Simulation summary

compound  system  functional  remark  ¹¹⁵In quadrupolar coupling constant C_Q [MHz]
amorphous InGaZnO4 of low density (5.24 g/cm³)  In atom (bonded to 5 O; 2.67 Å from the defect) at interstitial H (charge +1; as a hydroxyl; nearest metals Zn at 2.4 Å, In at 2.5 Å, In at 2.7 Å, In at 2.7 Å and Zn at 3.6 Å)  LAK on r²SCAN geometries  such values missed their lab check, which had only other elements; a learned potential made the glass  171